First-principles data

| Crystal | System | Functional | Remark | Result |
|---|---|---|---|---|
| amorphous In-Ga-Zn oxide (In:Ga:Zn = 2:3:1) | Ga atom (bonded to 4 O; 3.51 Å from the defect) at an O vacancy holding one H (charge -1; as H on metal; the missing O was bonded to 2 In and 2 Ga; nearest metals Ga at 1.8 Å, In at 2.4 Å, Ga at 2.5 Å, In at 3.1 Å and In at 3.3 Å) | LAK on r2SCAN geometries | such values missed their lab check; a learned potential made the glass; it may ionize in a larger cell; metals trap two of the electrons, and in HSE06 such forms are almost never as stable as charge +1 | quadrupole coupling C_Q of ⁷¹Ga -22.3 MHz |
| amorphous In-Ga-Zn-O (In:Ga:Zn = 1:4:1) | Ga atom (bonded to 5 O; 2.56 Å from the defect) at interstitial H (charge -1; as a hydroxyl; nearest metals Ga at 2.4 Å, Ga at 2.6 Å, Zn at 2.7 Å, Ga at 2.8 Å and In at 3.0 Å) | HSE06 on r2SCAN geometries | such values missed their lab check; a learned potential made the glass; it may ionize in a larger cell; metals trap two of the electrons, and in HSE06 such forms are almost never as stable as charge +1 | quadrupole coupling C_Q of ⁷¹Ga 14.8 MHz |
| In-Ga-O in the amorphous phase (In:Ga at. ratio 1:1) | Ga atom (bonded to 4 O; to 5 O without the defect; 2.37 Å from the defect) at an O vacancy holding two H (charge +2; as one H on metal and a hydroxyl; the missing O was bonded to 3 In and 1 Ga; nearest metals In at 2.0 Å, In at 2.2 Å, Ga at 2.4 Å, In at 2.8 Å and In at 3.8 Å) | LAK on r2SCAN geometries | such values missed their lab check; a learned potential made the glass | quadrupole coupling C_Q of ⁷¹Ga -31.4 MHz |
| Ga-Zn-O in the amorphous phase (Ga:Zn at. ratio 5:1) | Ga atom (bonded to 5 O at 1.85 to 2.05 Å), quenched structure 8, no defects | r2SCAN with semicore states | such values missed their lab check; a learned potential made the glass | quadrupole coupling C_Q of ⁷¹Ga 5.2 MHz |
| amorphous In-Ga oxide (In:Ga = 2:1) | Ga atom (bonded to 4 O; 3.47 Å from the defect) at an O vacancy (charge +2; the missing O was bonded to 4 In; nearest metals In at 1.8 Å, In at 2.3 Å, In at 2.5 Å, In at 2.8 Å and Ga at 3.5 Å) | HSE06 on r2SCAN geometries | such values missed their lab check; a learned potential made the glass; includes a lasting rearrangement of the glass | quadrupole coupling C_Q of ⁷¹Ga -10.6 MHz |
| Ga-Zn-O in the amorphous phase (Ga:Zn at. ratio 1:2) | Ga atom (bonded to 5 O; 3.55 Å from the defect) at an O vacancy holding one H (charge -1; as H on metal; the missing O was bonded to 1 Ga and 2 Zn; nearest metals Zn at 1.3 Å, Zn at 2.0 Å, Ga at 2.7 Å, Ga at 3.2 Å and Ga at 3.4 Å) | r²SCAN | such values missed their lab check; a learned potential made the glass; metals trap two of the electrons, and in HSE06 such forms are almost never as stable as charge +1 | quadrupole coupling C_Q of ⁷¹Ga 8.0 MHz; field-gradient asymmetry η 0.80 |
| amorphous In-Ga-Zn-O (In:Ga:Zn = 2:1:3) | Ga atom (bonded to 5 O and 1 H; to 5 O without the defect; 1.89 Å from the defect) at interstitial H (charge -1; as H on metal; nearest metals In at 1.8 Å, Ga at 1.9 Å, Zn at 2.5 Å, Zn at 3.2 Å and In at 3.3 Å) | HSE06 on r2SCAN geometries | such values missed their lab check; a learned potential made the glass; usually not the lowest form at this charge; includes a lasting rearrangement of the glass | quadrupole coupling C_Q of ⁷¹Ga -20.9 MHz |
| Ga-Zn-O in the amorphous phase (Ga:Zn at. ratio 1:1) | Ga atom (bonded to 4 O; 3.40 Å from the defect) at interstitial H (charge -1; as H on metal; nearest metals Zn at 1.6 Å, Zn at 1.8 Å, Ga at 3.1 Å, Ga at 3.1 Å and Zn at 3.3 Å) | LAK on r2SCAN geometries | such values missed their lab check; a learned potential made the glass; usually not the lowest form at this charge | quadrupole coupling C_Q of ⁷¹Ga 21.0 MHz |
| amorphous In-Ga-Zn oxide (In:Ga:Zn = 1:3:2) | Ga atom (with a share of the trapped electrons; neighbours O at 1.83, 1.86 and 1.94 Å; nearest metal Ga at 2.39 Å; 1.69 Å from the defect) at an O vacancy (charge 0; the missing O was bonded to 2 Ga and 1 Zn; nearest metals Ga at 1.7 Å, Ga at 1.7 Å, Zn at 2.8 Å, Ga at 3.2 Å and Ga at 3.3 Å) | HSE06 on r2SCAN geometries | such values missed their lab check; a learned potential made the glass; the sign means little, as η is near 1 | quadrupole coupling C_Q of ⁷¹Ga 18.7 MHz; field-gradient asymmetry η 0.94 |
| amorphous In-Ga-Zn-O (In:Ga:Zn = 1:3:6) | Ga atom (bonded to 4 O; 3.59 Å from the defect) at interstitial H (charge -1; as H on metal; nearest metals Zn at 1.7 Å, Zn at 1.7 Å, Ga at 2.9 Å, Zn at 3.1 Å and Ga at 3.4 Å) | LAK on r2SCAN geometries | such values missed their lab check; a learned potential made the glass; usually not the lowest form at this charge | quadrupole coupling C_Q of ⁷¹Ga 13.7 MHz |
| In-Ga-O in the amorphous phase (In:Ga at. ratio 1:5) | Ga atom (bonded to 4 O; 2.90 Å from the defect) at interstitial H (charge -1; as H on metal; nearest metals Ga at 1.6 Å, Ga at 2.9 Å, In at 3.4 Å, In at 3.4 Å and Ga at 3.5 Å) | HSE06 on r2SCAN geometries | such values missed their lab check; a learned potential made the glass; usually not the lowest form at this charge | quadrupole coupling C_Q of ⁷¹Ga -17.5 MHz |
| low-density a-InGaZnO4 (ρ = 5.24 g/cm³) | Ga atom (bonded to 4 O; to 5 O without the defect; 2.27 Å from the defect) at an O vacancy with one H 3.1 Å away (charge -1; as H on metal; the missing O was bonded to 1 In, 2 Ga and 1 Zn; the metals nearest to the vacant site are Zn at 1.6 Å, In at 2.0 Å, Ga at 2.3 Å, In at 3.2 Å and Ga at 3.4 Å) | HSE06 on r2SCAN geometries | such values missed their lab check; a learned potential made the glass; it may ionize in a larger cell; metals trap two of the electrons, and in HSE06 such forms are almost never as stable as charge +1; the sign means little, as η is near 1 | quadrupole coupling C_Q of ⁷¹Ga 12.3 MHz |
| amorphous In-Ga-Zn-O (In:Ga:Zn = 3:2:1) | Ga atom (bonded to 4 O at 1.82 to 1.87 Å) (the lower in coupling of 2 such), quenched structure 4, no defects | LAK on r2SCAN geometries | such values missed their lab check; a learned potential made the glass | quadrupole coupling C_Q of ⁷¹Ga -10.8 MHz |
| amorphous In-Ga-Zn-O (In:Ga:Zn = 1:2:1) | Ga atom (bonded to 4 O at 1.84 to 1.91 Å) (the higher in coupling of 2 such), quenched structure 6, no defects | LAK on r2SCAN geometries | such values missed their lab check; a learned potential made the glass | quadrupole coupling C_Q of ⁷¹Ga 33.1 MHz |
| Ga-Zn-O in the amorphous phase (Ga:Zn at. ratio 2:1) | Ga atom (bonded to 4 O and 1 H; to 4 O without the defect; 1.82 Å from the defect) at an O vacancy with one H 2.3 Å away (charge -1; as H on metal; the missing O was bonded to 2 Ga and 1 Zn; the metals nearest to the vacant site are Zn at 1.2 Å, Ga at 1.7 Å, Ga at 2.5 Å, Ga at 3.0 Å and Ga at 3.1 Å) | LAK on r2SCAN geometries | such values missed their lab check; a learned potential made the glass; metals trap two of the electrons | quadrupole coupling C_Q of ⁷¹Ga -5.3 MHz |
| amorphous Ga2O3 | Ga atom (bonded to 5 O at 1.86 to 2.01 Å), quenched structure 7, no defects | LAK on r2SCAN geometries | such values missed their lab check; a learned potential made the glass | quadrupole coupling C_Q of ⁷¹Ga -6.7 MHz |
| amorphous In-Ga-Zn-O (In:Ga:Zn = 1:1:2) | Ga atom (bonded to 4 O; 3.21 Å from the defect) at an O vacancy holding two H (charge +2; as one H on metal and a hydroxyl; the missing O was bonded to 1 Ga and 2 Zn; nearest metals Ga at 1.9 Å, Zn at 2.0 Å, Zn at 2.5 Å, Ga at 3.3 Å and Zn at 3.4 Å) | HSE06 on r2SCAN geometries | such values missed their lab check; a learned potential made the glass | quadrupole coupling C_Q of ⁷¹Ga -5.4 MHz |
| In-Ga-O in the amorphous phase (In:Ga at. ratio 1:2) | Ga atom (bonded to 4 O; 3.13 Å from the defect) at an O vacancy holding two H (charge 0; as two H on metals; the missing O was bonded to 1 In and 2 Ga; nearest metals Ga at 2.0 Å, Ga at 2.2 Å, In at 2.3 Å, Ga at 2.8 Å and Ga at 3.5 Å) | HSE06 on r2SCAN geometries | such values missed their lab check; a learned potential made the glass | quadrupole coupling C_Q of ⁷¹Ga 26.4 MHz |